Computed values

crystal	symmetry	system	functional	remark	E_seg per Hf atom (bulk → relaxed cleavage surface, negative values weaken cohesion) [eV]	relative shift of the relaxed separation work from the pure-crystal value [%]
Cu	Fm-3m	cleavage through a sheet of Hf on Cu sites in the (111) plane, 4.52 Hf per nm² or 1 per 4 primitive cells of the plane, neutral cell, cut between atomic planes 2.06 Å apart	DFT (r2SCAN)	this method missed its lab check	-0.51	-11.7